Simulation summary

At the r2SCAN+D3(BJ) level, NbS2 in R-3m, No. 166 ((0001) plane strained biaxially by -0.5%) shows a lowest optical phonon frequency at Γ (imaginary shown as negative) of 225.6 cm-1.

According to vdW-DF-cx, Ta2NbMoC3 in R3m, No. 160 has a formation energy per atom of -0.4 eV atom⁻¹.

At the PET-OMat-S (machine-learned potential) level, spinel Ge2SiN4 ((111) plane strained biaxially by +2%) shows a Tr(κ_L)/3 at room temperature of 27.89 W/(m·K), a lattice thermal conductivity perpendicular to the c axis at room temperature of 26.86 W/(m·K), a phonon thermal conductivity along the c-axis at room temperature of 29.94 W/(m·K) and a mean phonon thermal conductivity κ_ph at room temperature, excluding phonon-isotope scattering of 29.30 W/(m·K).

According to TM, Ba2SrNa in Pmmm, No. 47 has a formation energy per atom of 0.0 eV atom⁻¹.

According to DFT-r2SCAN, NaScBi2O6 in R3, No. 146 ((0001) plane strained biaxially by -1.5%) has an atomic volume of 14 Å^3/atom.

According to DFT-HSE06, Na3PS3 in R3m, No. 160 has a volumetric mass density of 2.056 g cm⁻³, an average nearest-neighbour interatomic distance of 2.406 Å, an a-axis length of 10.04 Å, a c-axis length of 5.448 Å and a ⟨d⟩ from the Na site to its 14 NNs of 3.440 Å.

At the DFT-HSE06 level, PdRuF6 in R-3 (+1% biaxial strain in the (0001) plane) shows a max. atomic spin moment m_s of 1.720 μB.

According to DFT-r2SCAN, CrAl in Pm-3m, No. 221 (remark: not the ground state) has a volumetric mass density of 4.705 g cm⁻³, an average nearest-neighbour interatomic distance of 2.626 Å, an a-axis length of 3.032 Å and a ⟨d⟩ from the Cr site to its 8 NNs of 2.626 Å.

In the lab, CuInSe2 (I-42d) shows a band gap of 1.04 eV (chalcopyrite, 300 K). At the DFT-HSE06 level, chalcopyrite CuInSe2 in I-42d shows a calculated smallest valence-to-conduction band gap at the same k-point of 0.763 eV.

At the PBEsol+D3(BJ) level, Li2HgSiS2Se2 in C2, No. 5 shows an electron effective mass m* of 0.20 m₀.

According to DFT-r2SCAN, Ti2InS in R3m (remark: without LO-TO splitting) has a highest phonon wavenumber at q = 0 (without LO–TO splitting) of 406 cm-1.

According to PET-OMat-S (machine-learned potential), ordered Hf0.5Ti0.5GaSb in Imma, No. 74 has a formation energy per atom of -0.3 eV atom⁻¹.